First-principles data

formula & space group & system & functional & result \\
\hline
HfTiC & R3m, #160 & P$_\text{C}$ center, under +0.5% of biaxial strain in the (0001) plane, 14.3% P & DFT (PBE) & lattice constant a 3.215 Å; lattice constant c 15.21 Å; mean distance from the doped site to its 6 nearest neighbours 2.422 Å; change in volume per atom 1.263 % \\
C & R-3m & B substituting for C (site 2 of 2), 1 in 64 & rVV10 & lattice constant a 2.476 Å; lattice constant c 20.67 Å; mean distance from the doped site to its 3 nearest neighbours 1.489 Å; change in volume per atom 0.667 % \\